orthorhombic Li<sub>8</sub>O<sub>2</sub>Br<sub>3</sub>Cl [Amm2, #38] by LAK -> electron effective mass 0.53 m₀
trigonal SrH<sub>2</sub>S<sub>2</sub> [P-3m1, #164], 2D sheet, 1-layer slab by r²SCAN+D3(BJ) (remark: doubtful) -> electron effective mass 0.79 m₀
trigonal calcium magnesium arsenide CaMg<sub>5</sub>As<sub>4</sub> [P-3m1, #164] by PBEsol+D3(BJ) -> electron effective mass 0.33 m₀
rhombohedral cadmium chloride CdCl<sub>2</sub> [R-3m, #166], 2D sheet, 2 ML by LDA -> electron effective mass 0.38 m₀
monoclinic MgCdZnSeS<sub>2</sub> [C2, #5] by r2SCAN -> electron effective mass 0.19 m₀
tetragonal SnGe<sub>2</sub>Si<sub>5</sub> [I-42m, #121] by PBEsol -> electron effective mass 0.19 m₀
LaAlNb2O8 [P2] by HSE12 (remark: doubtful) -> electron effective mass 3.71 m₀
orthorhombic BiSbSe<sub>3</sub> [Pmn2<sub>1</sub>, #31], 2D sheet, 1-layer slab by rVV10 -> electron effective mass 0.15 m₀
B1 MgTe by HSE12 (remark: doubtful) -> electron effective mass 0.22 m₀
Ba2AuS2Br [R-3m] by LDA -> electron effective mass 0.59 m₀
kermesite (Sb<sub>2</sub>OS<sub>2</sub>), 2D sheet, 2 ML by rev-vdW-DF2 -> electron effective mass 1.15 m₀
Ca2Al3GaB4O14 [R3] by BEEF-vdW -> electron effective mass 0.62 m₀
Cs2CaCl2I2 [I4/mmm] by PBEsol -> electron effective mass 0.46 m₀
monoclinic Ga<sub>2</sub>SeTe<sub>2</sub> [Cc, #9] by LDA -> electron effective mass 0.14 m₀
monoclinic cesium potassium chromium telluride Cs<sub>2</sub>KCr<sub>3</sub>Te<sub>6</sub> [C2/m, #12] by r2SCAN (remark: doubtful) -> electron effective mass 0.31 m₀
orthorhombic In<sub>2</sub>SnTeO<sub>8</sub> [Cmmm, #65] by HISS+SOC -> electron effective mass 0.27 m₀
trigonal MgCd<sub>3</sub>Se<sub>3</sub>Te [P3m1, #156] by HSE06 -> electron effective mass 0.14 m₀
tetragonal MgLaInSiO<sub>6</sub> [I-4, #82] by r2SCAN -> electron effective mass 0.46 m₀
orthorhombic tungsten vanadium rhenium telluride W<sub>2</sub>VReTe<sub>8</sub> [Imm2, #44] by rev-vdW-DF2 -> electron effective mass 0.92 m₀
monoclinic Ga<sub>5</sub>P<sub>2</sub>As<sub>2</sub>Sb [Cm, #8] by r2SCAN -> electron effective mass 0.07 m₀
trigonal YSiTe<sub>3</sub> [P-31m, #162] by HISS -> electron effective mass 0.42 m₀
In3Al3Se2Te4 [Cm] by OFR2 (remark: doubtful) -> electron effective mass 0.30 m₀
triclinic BiTeSeCl<sub>4</sub> [P-1, #2] by r²SCAN+D3(BJ) (remark: doubtful) -> electron effective mass 3.62 m₀
rhombohedral indium tin iodide InSnI<sub>3</sub> [R-3, #148] by LDA -> electron effective mass 0.53 m₀
SnZnS2 [Cm], sheet, 1 layer by LDA -> electron effective mass 0.32 m₀
triclinic TiTeSe<sub>4</sub>O<sub>12</sub> [P-1, #2] by PBEsol -> electron effective mass 1.40 m₀
monoclinic InGa<sub>5</sub>Te<sub>4</sub>S<sub>2</sub> [Cm, #8], 2D sheet, 3 ML by HSE06+D3(BJ) -> electron effective mass 0.31 m₀
monoclinic calcium mercury bromide Ca<sub>2</sub>HgBr<sub>6</sub> [C2/m, #12], 2D sheet, 1-layer slab by HSE12s+SOC -> electron effective mass 0.76 m₀
monoclinic magnesium mercury selenide Mg<sub>2</sub>HgSe<sub>3</sub> [Cc, #9] by MVS -> electron effective mass 0.22 m₀
Cs2ThI4Br2 [I4/mmm] by r2SCAN (remark: doubtful) -> electron effective mass 1.45 m₀
monoclinic Ba<sub>2</sub>SiSe<sub>3</sub>S<sub>2</sub> [Cm, #8] by PBEsol -> electron effective mass 1.43 m₀
rhombohedral magnesium mercury iodide MgHgI<sub>2</sub> [R-3m, #166] by optPBE-vdW -> electron effective mass 0.45 m₀